Computed values

thortveitite-type Sc2Ge2O7 (C2/m), Pb substituting for Sc, 1 in 6 / r2SCAN / net spin moment of the cell 1 μB / largest spin moment on one atom 0.198 μB
FrNa2LiCu2P2 (C2/m) / PBEsol / hole mass (harmonic mean over directions) 0.450 m_e
orthorhombic Ac4Cu2Ag2O4SeS3 (Fmm2) / MACE-MPA-0 (machine-learned potential) / volume 20.0 Å³/atom
rhombohedral Li2BaMg2Si2 (R-3m), (10-10) surface plane, thickness t = 6.5 Å / LDA / work function 3.31 eV
trigonal Cd3Zn3SSe5 (P3m1), neutral Se-site vacancy (site 2 of 5), simulation box of 36 atoms / HSE06 / computed gap between filled and empty levels 1.622 eV
Ca2ZnN2 (I4/mmm), (100) surface, 5.3 Å film / PBEsol / work function 3.51 eV
orthorhombic TiRuSi (Pnma), As-for-Si substitution, 1 out of 8 / mBEEF (remark: doubtful: it includes the strain energy of another functional's geometry) / substitution energy -0.04 eV
cubic W3Cr (Fm-3m), (110) surface plane, thickness t = 4.4 Å / PBEsol / surface energy 3.33 J/m2
trigonal Ti8Al2C3N3 (P-3m1), O-for-N substitution (site 2 of 2), 16.7% O doping / BLYP / density of states within about 0.4 eV of the Fermi level 0.383 states/eV per atom
monoclinic CdHg3ZnS5 (Cm), Ag-for-Hg substitution (site 3 of 3), 1 out of 9 / HSE06 / computed widest gap near the Fermi level 0.899 eV / computed gap between filled and empty levels 0.000 eV
rhombohedral Ag2MoBr6 (R-3) / rVV10 / volume 27.6 Å³/atom
PtNiAgAl3 (P3m1), (11-20) surface, 8.6 Å film / PBEsol / computed band gap 0.00 eV
orthorhombic Au3Ga2Al (Pmmn), (001) surface plane, thickness t = 5.2 Å / r2SCAN / surface energy 0.63 J/m2
YCuS2 (P3m1), (11-20) surface, 5.8 Å film / GW (G0W0@PBE) / computed band gap 2.65 eV
Ba2MgB2S6 (C2/m) / PET-MAD-S 1.6 (machine-learned potential) / shear modulus (Hill average) 19.70 GPa / Young's modulus (Hill average) 51.36 GPa / Poisson's ratio (Hill average) 0.304 / longitudinal speed of sound in a polycrystal 4.516 km/s / transverse speed of sound in a polycrystal 2.398 km/s / elastic Debye temperature 282.2 K
orthorhombic SrSn2Te3 (Immm), (010) surface plane, thickness t = 9.6 Å / r2SCAN / surface energy 0.28 J/m2